Compound  Space group  Theory  Volume [Å³ per atom]
MgSn2O5  Cmcm  HSE  12.9
Mo3O8(NO3)2  Imm2  rev-vdW-DF2  12.1
Zn2SCl2  I-4m2  r²SCAN  23.1
UHf3C4  I-43m  r²SCAN  13.2
Cu3MgO4  P42/m  r²SCAN+U  10.1
LuYO2(O2)  P21/m  r²SCAN+rVV10  12.5
Zr3Ni3InSb2  Imm2  DFT-LDA  18.1
Ac2FeAlO6  R-3  HSE  12.0
CaPt3O4  Pm-3n  r²SCAN  12.2
CsPd6Te2  P4/mmm  r²SCAN+rVV10  22.0
MgHf2ON2  P4/nmm  r²SCAN  11.1
Hf15Ti4C16As4  P63mc  r²SCAN+rVV10  13.4
Ni6CdZnB4  Cm  r²SCAN  9.7
YNiSi  I41md  GGA-PBEsol  17.6
Bi4RuNb11O36  P-1  r²SCAN  12.8
Na3Li(C2O4)2  P1  r²SCAN+rVV10  10.9
LuScIn4O4  R-3m  r²SCAN  18.1
BaPd4Ge12  Im-3  GGA-PBEsol  19.1
BaCdTiTe4  Ama2  r²SCAN+rVV10  36.2
TlYCdS3  Cmcm  r²SCAN  26.1
RbNiIO6  P312  r²SCAN+U  15.3
V3C  Cmcm  r²SCAN  10.7
Y4GaTe3  P4122  r²SCAN  28.9
K3LaF6  Ia-3  r²SCAN+rVV10  20.9
Ruddlesden-Popper Ba2ZrS4  -  vdW-DF3-opt2  27.4
NiZr19Br19  R-3  r²SCAN+rVV10  24.5
MgMnHfO4  P4122  r²SCAN+U  12.1
Cs6ZnSb2Te  R-3m  r²SCAN+rVV10  53.5
LiCuHgSiS4  I-4  HSE  20.0
AgRe8Te8Se8Cl31  P1  HSE06+D3  26.3
Li2V7Si4S16  P1  r²SCAN+rVV10  18.0
CaY2C6  I4/mmm  r²SCAN  14.4